Calculations on HgSbP (space group #160) with SevenNet-0 (machine-learned potential) (remark: doubtful: it relaxed to a cell whose proportions differ from the given one's by over 8%; without LO-TO splitting) yield an ω_max(Γ) of 296 cm-1.
With SevenNet-0 (machine-learned potential), we obtain for FeCo2Zn (space group Fm-3m) (remark: without LO-TO splitting) an ω_max(Γ) of 231 cm-1.
With GGA-PBEsol, we obtain for RuIrCo4 (space group #12) (remark: without LO-TO splitting) an ω_max(Γ) of 428 cm-1.
Calculations on IrPtAg2Al4 (space group #99) with GGA-PBEsol (remark: without LO-TO splitting) yield an ω_max(Γ) of 378 cm-1.
Calculations on Ca2Pt2Li (space group #71) with PET-OMat-S (machine-learned potential) (remark: without LO-TO splitting) yield an ω_max(Γ) of 428 cm-1.
With GGA-PBEsol, we obtain for Sr4AsBr5 (space group #12) (remark: without LO-TO splitting) an ω_max(Γ) of 163 cm-1.
With GGA-PBEsol, we obtain for WRh4Al3 (space group #139) (remark: without LO-TO splitting) an ω_max(Γ) of 358 cm-1.
With PET-MAD-S 1.6+D3(BJ) (machine-learned potential), we obtain for MgZn3Po4 (space group #215) (remark: without LO-TO splitting) an ω_max(Γ) of 250 cm-1.
Calculations on TaMoIrRh (space group #47) with PET-OMat-S (machine-learned potential) (remark: without LO-TO splitting) yield an ω_max(Γ) of 210 cm-1.
With rVV10, we obtain for PbGeBr4 (space group P2/m) (remark: without LO-TO splitting) an ω_max(Γ) of 159 cm-1.
Calculations on Ba2Au3 (space group #166) with MACE-MPA-0 (machine-learned potential) (remark: without LO-TO splitting) yield an ω_max(Γ) of 104 cm-1.
With GGA-PBEsol, we obtain for ZnInPTe (space group #160) (remark: without LO-TO splitting) an ω_max(Γ) of 321 cm-1.
Calculations on Ca2MgO2I2 (space group #12) with GGA-PBEsol (remark: without LO-TO splitting) yield an ω_max(Γ) of 617 cm-1.
Calculations on C32H30O8S2 (space group #2) (at 0.5 GPa) with rVV10 (remark: without LO-TO splitting) yield an ω_max(Γ) of 3136 cm-1.
Calculations on SrBi2S4 (space group #166) with rev-vdW-DF2 (remark: without LO-TO splitting) yield an ω_max(Γ) of 261 cm-1.
With PET-OMat-S (machine-learned potential), we obtain for V2Mn3Al (space group #65) (remark: without LO-TO splitting) an ω_max(Γ) of 402 cm-1.
With MACE-MPA-0 (machine-learned potential), we obtain for Mg2LuTaO6 (space group #146) (remark: without LO-TO splitting) an ω_max(Γ) of 745 cm-1.
Calculations on BaRu2AsP (space group #107) with HSE (remark: without LO-TO splitting) yield an ω_max(Γ) of 373 cm-1.
Calculations on Pt5Ni4Ag (space group #123) with EAM (force field) (remark: without LO-TO splitting) yield an ω_max(Γ) of 244 cm-1.
Calculations on RhPtAl2 (space group P4/mmm) with GGA-PBEsol (remark: without LO-TO splitting) yield an ω_max(Γ) of 330 cm-1.
Calculations on Sc4SbS2 (space group #63) with PET-OMAD-S (machine-learned potential) (remark: without LO-TO splitting) yield an ω_max(Γ) of 403 cm-1.
Calculations on Ba4Au2BiP (space group #47) with MACE-MPA-0 (machine-learned potential) (remark: without LO-TO splitting) yield an ω_max(Γ) of 114 cm-1.
With DFT-LDA, we obtain for Ca2Zn5Al2 (space group #123) (remark: without LO-TO splitting) an ω_max(Γ) of 349 cm-1.
With GGA-PBEsol, we obtain for BeO (space group F-43m) (remark: without LO-TO splitting) an ω_max(Γ) of 719 cm-1. When BeO (bromellite, P63mc) is measured, the highest zone-centre phonon is 1097 cm⁻¹ (Raman).